Simulation summary

Crystal  Case  Method  Remark  Result
T-phase (P42/nmc) Hf$_{0.5}$Zr$_{0.5}$O$_2$ (100) film with 8 layers of metal ions and vacuum on both sides  (hkl) in the 3.6 × 3.6 × 5.2 Å cell setting, Hf/Zr ordered in alternate planes, in-plane ε$_{xx}$ = ε$_{yy}$ = +1.5%, no adsorbates  LDA on r²SCAN+rVV10 geometries  not checked against measurements; the film left that phase as it relaxed, and what it became depends on the search  (E$_{slab}$ − N·E$_{bulk}$)/(2A), with E$_{bulk}$ at the same strain as the slab 1.461 J/m2; total energy minus that of the strain-free bulk P21/c structure 554.7 meV per cation; magnitude of the vacuum-level offset between the two faces 0.00 eV
substrate-free HfO$_2$ film 6 cation layers thick, cut parallel to the (100) plane of the non-polar Pbcn crystal  hkl for a 4.9 × 5.7 × 5.2 Å cell, ε$_{biax}$ = -3%, bare  r²SCAN on r²SCAN+rVV10 geometries  not checked against measurements; the film left that phase as it relaxed, and what it became depends on the search  (E$_{slab}$ − N·E$_{bulk}$)/(2A), with E$_{bulk}$ at the same strain as the slab 1.652 J/m2; total energy minus that of the strain-free bulk P21/c structure 620.0 meV per cation; magnitude of the vacuum-level offset between the two faces 0.00 eV
substrate-free ZrO$_2$ film 3 cation layers thick, cut parallel to the (111) plane of the non-polar Pbcn crystal  Miller indices referred to a 5.0 × 5.6 × 5.2 Å cell, clean surface  r²SCAN on r²SCAN+rVV10 geometries  not checked against measurements; the Pbcn crystal isn't quite a minimum; the film left that phase as it relaxed, and what it became depends on the search  surface excess energy per unit area relative to the parent crystal, averaged over both sides 1.175 J/m2; relative energy with the bulk monoclinic (P21/c) phase set to zero 714.9 meV per cation; magnitude of the vacuum-level offset between the two faces 0.00 eV